{"formula": "Zn5Sb2Br4", "sg": "I-4", "xc": "r²SCAN+rVV10", "ρ [g/cc]": 4.82, "E_compound − E_competing phases [meV per atom]": 36, "cohesive energy [eV per atom]": 2.35}
{"formula": "TlTaS3", "sg": "Pnma", "xc": "r²SCAN", "ρ [g/cc]": 6.73, "E_compound − E_competing phases [meV per atom]": -26, "cohesive energy [eV per atom]": 4.74}
{"formula": "Mg2HgSb2", "sg": "P3m1", "xc": "r²SCAN+rVV10", "ρ [g/cc]": 6.30, "E_compound − E_competing phases [meV per atom]": 68, "cohesive energy [eV per atom]": 2.25, "density of states at the Fermi energy [per eV per atom]": 0.17}
{"formula": "PdAgSb", "sg": "F-43m", "xc": "r²SCAN+rVV10", "ρ [g/cc]": 9.09, "cohesive energy [eV per atom]": 3.64, "density of states at the Fermi energy [per eV per atom]": 0.429}
{"formula": "CsInO", "sg": "R3m", "xc": "r²SCAN+rVV10", "ρ [g/cc]": 6.01, "E_compound − E_competing phases [meV per atom]": 195, "cohesive energy [eV per atom]": 3.21}
{"formula": "ZnPt(CN)4", "sg": "P42/mcm", "xc": "r²SCAN", "ρ [g/cc]": 3.14, "E_compound − E_competing phases [meV per atom]": 225, "cohesive energy [eV per atom]": 5.58}
{"formula": "Lu3YB4", "sg": "R-3m", "xc": "r²SCAN", "ρ [g/cc]": 8.74, "E_compound − E_competing phases [meV per atom]": 56, "cohesive energy [eV per atom]": 5.76, "density of states at the Fermi energy [per eV per atom]": 0.44}
{"formula": "YbRhH3", "sg": "Pm-3m", "xc": "r²SCAN", "ρ [g/cc]": 9.68, "E_compound − E_competing phases [meV per atom]": -28, "cohesive energy [eV per atom]": 3.55, "density of states at the Fermi energy [per eV per atom]": 0.79}
{"formula": "RbPt2S3", "sg": "R-3m", "xc": "r²SCAN", "ρ [g/cc]": 6.47, "E_compound − E_competing phases [meV per atom]": -66, "cohesive energy [eV per atom]": 4.32}
{"formula": "Ag3TeCl", "sg": "R3", "xc": "r²SCAN+rVV10", "ρ [g/cc]": 6.83, "E_compound − E_competing phases [meV per atom]": 41, "cohesive energy [eV per atom]": 2.95}
{"formula": "Lu3Ni4Ir2B3", "sg": "C222", "xc": "r²SCAN", "ρ [g/cc]": 12.01, "E_compound − E_competing phases [meV per atom]": 38, "cohesive energy [eV per atom]": 6.02, "density of states at the Fermi energy [per eV per atom]": 0.31}
{"formula": "V2C", "sg": "Pnnm", "xc": "r²SCAN", "ρ [g/cc]": 5.86, "E_compound − E_competing phases [meV per atom]": -60, "cohesive energy [eV per atom]": 6.22, "density of states at the Fermi energy [per eV per atom]": 0.38, "experimental value": "V2C (hexagonal close-packed, P63/mmc): density = 5.665 g/cm³"}
{"formula": "LiGe2N3", "sg": "Cmc21", "xc": "r²SCAN", "ρ [g/cc]": 4.86, "E_compound − E_competing phases [meV per atom]": -133, "cohesive energy [eV per atom]": 4.40}
{"formula": "ZrTeS2", "sg": "P21/m", "xc": "r²SCAN+rVV10", "ρ [g/cc]": 5.04, "E_compound − E_competing phases [meV per atom]": 68, "cohesive energy [eV per atom]": 4.94}
{"formula": "Tl2Ag2ThTe4", "sg": "C2/m", "xc": "r²SCAN+rVV10", "ρ [g/cc]": 8.09, "E_compound − E_competing phases [meV per atom]": 8, "cohesive energy [eV per atom]": 3.72}
{"formula": "BaPd12B4", "sg": "Im-3", "xc": "r²SCAN", "ρ [g/cc]": 9.59, "E_compound − E_competing phases [meV per atom]": 147, "cohesive energy [eV per atom]": 4.68, "density of states at the Fermi energy [per eV per atom]": 0.30}
{"formula": "Al2WO6", "sg": "P-31m", "xc": "r²SCAN+rVV10", "ρ [g/cc]": 6.66, "E_compound − E_competing phases [meV per atom]": 18, "cohesive energy [eV per atom]": 6.55}
{"formula": "PI3", "sg": "P63", "xc": "r²SCAN+rVV10", "ρ [g/cc]": 4.33, "E_compound − E_competing phases [meV per atom]": 12, "cohesive energy [eV per atom]": 2.03, "experimental value": "density = 4.18 g/cm³ (hexagonal, X-ray density)"}
{"formula": "Na2LiI5", "sg": "C2/m", "xc": "r²SCAN+rVV10", "ρ [g/cc]": 4.08, "E_compound − E_competing phases [meV per atom]": 31, "cohesive energy [eV per atom]": 2.44}
{"formula": "Y3Te4", "sg": "Pm-3m", "xc": "r²SCAN+rVV10", "ρ [g/cc]": 5.68, "E_compound − E_competing phases [meV per atom]": 105, "cohesive energy [eV per atom]": 4.87, "density of states at the Fermi energy [per eV per atom]": 0.23}
{"formula": "Sc3CuC4", "sg": "Immm", "xc": "GGA-PBE", "ρ [g/cc]": 4.42, "E_compound − E_competing phases [meV per atom]": 33, "cohesive energy [eV per atom]": 6.25, "density of states at the Fermi energy [per eV per atom]": 0.42}
{"formula": "half-Heusler NbIrSn", "xc": "LDA", "ρ [g/cc]": 11.65}
{"formula": "CaIn2Pb", "sg": "P4/mmm", "xc": "r²SCAN", "ρ [g/cc]": 7.31, "E_compound − E_competing phases [meV per atom]": 44, "cohesive energy [eV per atom]": 2.83, "density of states at the Fermi energy [per eV per atom]": 0.46}
{"formula": "CsNbPt", "sg": "P4/nmm", "xc": "r²SCAN", "ρ [g/cc]": 6.94, "E_compound − E_competing phases [meV per atom]": 433, "cohesive energy [eV per atom]": 4.31, "density of states at the Fermi energy [per eV per atom]": 0.71}